Crystal & Space group & Case & Functional & Remark & Result \\
\hline
potassium sodium yttrium chloride (KNa2YCl6) & #146 & +3% biaxial strain in the (0001) plane & DFT-PBEsol & - & volume per atom 28 Å^3/atom \\
cadmium tin sulfide (Cd2SnS3) & #59 & on the lattice of Pb2SnS3 & DFT-HSE06 & doubtful: a control may not isolate what it is meant to, or may not be quite as described & theoretical band gap 1.0 eV \\
Co3GaAl2In intermetallic & #12 & -4.5% biaxial strain in the (001) plane & DFT (LDA) & - & DOS near E_F (about ±0.2 eV) 0.659 states/eV per atom; spin polarization ratio near the Fermi energy -3.88 %; maximum site-projected spin moment 0.115 μ_B \\
ErSeI & #59 & - & rVV10 & not the ground state; doubtful: the run may have ended in a false, metastable or unconverged electronic or spin state & maximum site-projected spin moment 2.765 μ_B \\
Ga4SeS3 & Cmmm & - & DFT-PBEsol & - & formation enthalpy -0.5 eV/atom \\
palladium nickel silicide (Pd2NiSi4) & #12 & - & DFT-PBEsol & doubtful: it relaxed to a cell whose proportions differ from the given one's by over 8% & B_0 158 GPa \\
La6GeSb2 & #38 & - & DFT (LDA) & - & DOS near E_F (about ±0.2 eV) 1.083 states/eV per atom \\
Mo2Ni intermetallic & #140 & -0.8% biaxial strain in the (001) plane & EAM (force field) & - & volume per atom 14 Å^3/atom \\
lead zirconium oxide (PbZrO3) & #148 & +0.5% uniaxial strain along [0001] & DFT-PBEsol & doubtful: it relaxed to a cell whose proportions differ from the given one's by over 8% & electron effective mass 0.96 m_e \\
In7P2As4Sb & R3m & at 6 GPa & AM05 & - & theoretical band gap 0.0 eV \\
Sc2Si4O11 & #2 & -1.6% uniaxial strain along [100] & G0W0+BSE & - & binding energy of the lowest Q = 0 exciton 1.695 eV; lowest bright exciton energy 6.293 eV; BSE refractive index at 589 nm 1.622 \\
PtCu intermetallic & #5 & -3.6% biaxial strain in the (100) plane, other dimensions held & PET-OMat-S (machine-learned potential) & - & strain energy E_s 56.25 meV/atom; mean in-plane stress (negative in compression) -20.07 GPa \\
C2H4N2S2 & #14 & at 3 GPa & r²SCAN+D4 & - & volume per atom 11 Å^3/atom \\
ZrTeS2 & #6 & +3% biaxial strain in the (001) plane & HSE12s & - & theoretical direct band gap 1.060 eV \\
BaAgIn6 & P4/mmm & - & DFT-PBEsol & - & DOS near E_F (about ±0.2 eV) 0.277 states/eV per atom \\
Ag2LiSbSe4 & #121 & - & PET-OMAD-S+D3(BJ) (machine-learned potential) & - & G_VRH 11.16 GPa; VRH-averaged elastic modulus E 30.71 GPa; elastic stiffness constant C11 46.01 GPa; elastic stiffness constant C12 36.77 GPa; elastic stiffness constant C13 37.83 GPa; elastic stiffness constant C33 57.81 GPa \\
yttrium niobium nitride (YNbN2) & #156 & P3m1 order with 12% unlike pairs & DFT-r2SCAN & - & mass density 7.029 g/cc; average distance from each atom to its closest neighbor 2.285 Å; a-axis lattice constant 3.230 Å; lattice parameter c 21.94 Å \\
NiCo3Ge3Si & #146 & - & PET-MAD-S 1.6 (machine-learned potential) & - & volume per atom 12 Å^3/atom \\
yttrium gold oxide (YAuO2) & #194 & +3% uniaxial strain along [11-20] & GW (G0W0@PBE) & - & theoretical direct band gap 3.724 eV \\
AlNi2Cu5 intermetallic & #12 & - & DFT-r2SCAN & - & formation enthalpy -0.1 eV/atom \\
VPO5 & C2/c & - & LDA+U & - & total energy with respect to the P4/nmm structure 14.52 meV/atom \\
GeSeTe & - & sheet & SOGGA & doubtful & workfunction 5.0 eV \\
RuCoAg2Al6 intermetallic & #156 & -1.2% biaxial strain in the (10-10) plane & OFR2 & - & theoretical band gap 0.0 eV \\
La4NiPt3Sn2 intermetallic & #8 & +1% biaxial strain in the (010) plane & v2-sregTM & - & DOS near E_F (about ±0.2 eV) 0.678 states/eV per atom \\